{"compound": "CoMnBe2", "space_group": "Fm-3m", "method": "PBEsol", "density of states within about 0.2 eV of the Fermi level [states/eV per atom]": 0.404, "mean Fermi velocity [10⁵ m/s]": 4.554, "spin polarisation near the Fermi level [%]": -26.80, "largest spin moment on one atom [μB]": 2.602}
{"compound": "NiCo3Ru", "space_group": "R3m", "method": "PET-OMat-S (machine-learned potential)", "volume [Å³ per atom]": 12}